First-principles data

| Formula | Space group | Case | Functional | Remark | Result |
|---|---|---|---|---|---|
| Ir2Zr2La | I4/mmm, no. 139 | at 3 GPa | r2SCAN | - | lowest Γ-point phonon frequency excluding acoustic modes (imaginary reported as negative) 78.59 cm-1 |
| Ga3In3SSe5 | Cm, no. 8 | - | r2SCAN | doubtful: it includes the strain energy of another functional's geometry | formation energy from the elements -0.67 eV atom⁻¹ |
| TaTlNa2Se4 | I-42m, no. 121 | - | r2SCAN | without LO-TO splitting | highest phonon wavenumber at q = 0 (without LO–TO splitting) 270 cm-1 |
| Sc2Si4O11 | P-1, no. 2 | - | r²SCAN+rVV10 | - | formation energy from the elements -3.17 eV atom⁻¹ |
| Zn4Sc3Si2 | P-62m, no. 189 | - | PET-MAD-S 1.6 (machine-learned potential) | - | elastic constant C44 83.11 GPa; Poisson's ratio (Voigt–Reuss–Hill average) 0.214; isotropic aggregate VP 5.970 km/s; vt (polycrystal) 3.600 km/s; Debye temperature from elastic constants 466.6 K |
| ordered Cd0.8Zn0.2S0.6Se0.4 | Imm2, no. 44 | - | PET-OMat-S+D3(BJ) (machine-learned potential) | - | Voigt–Reuss–Hill shear modulus 17.49 GPa; VRH-averaged elastic modulus E 47.58 GPa; Poisson's ratio (Voigt–Reuss–Hill average) 0.360; isotropic aggregate VP 3.972 km/s; vt (polycrystal) 1.857 km/s; Debye temperature from elastic constants 212.4 K |
| AgCuSc | I4mm, no. 107 | - | PBEsol | - | orientationally averaged ρλ figure of merit 14.75 10⁻¹⁶ Ω m²; resistivity–mean free path product in the basal plane 14.31 10⁻¹⁶ Ω m²; (ρλ)_c 15.72 10⁻¹⁶ Ω m²; Poisson's ratio (Voigt–Reuss–Hill average) 0.321 |
| AlInZnSe4 | I-4, no. 82 | - | PET-OMAD-S (machine-learned potential) | - | Voigt–Reuss–Hill shear modulus 21.04 GPa; VRH-averaged elastic modulus E 52.94 GPa; elastic constant C11 54.37 GPa; elastic constant C12 23.49 GPa; elastic constant C13 29.86 GPa; elastic constant C33 53.74 GPa |
| Cd2AgSc | Fm-3m, no. 225 | (111) in-plane biaxial strain of +1.6% | PBEsol | - | lowest Γ-point phonon frequency excluding acoustic modes (imaginary reported as negative) 97.31 cm-1 |
| ordered AlP0.5As0.5 | R-3m, no. 166 | (0001) in-plane biaxial strain of +1.6% | PET-OMat-S (machine-learned potential) | - | strain energy 4.383 meV atom⁻¹; average in-plane stress (tensile positive) 2.515 GPa |
| AgPSe | Pnma, no. 62 | - | HSE06 | doubtful: it includes the strain energy of another functional's geometry | formation energy from the elements -0.10 eV atom⁻¹ |
| MgMn2O3 | Immm | on the lattice of MgCu2O3 | vdW-DF-cx | - | theoretical electronic band gap 0.00 eV |
| AuAg2Li3At6 | P31m, no. 157 | - | r2SCAN | - | effective mass of electrons 0.15 mₑ |
| ordered Mg0.25Zn0.75S0.5Se0.5 | R3m, no. 160 | uniaxial [0001] strain of -0.5% | r2SCAN | - | theoretical electronic band gap 2.09 eV |
| CuPt2Zn | I-4m2 | - | PET-OMat-S (machine-learned potential) | - | lowest Γ-point phonon frequency excluding acoustic modes (imaginary reported as negative) 96.58 cm-1 |
| PdSeO4 | C2/c, no. 15 | uniaxial [100] strain of +2.4% | PBEsol | - | strain energy 0.494 meV atom⁻¹; uniaxial stress (tension positive) 0.450 GPa |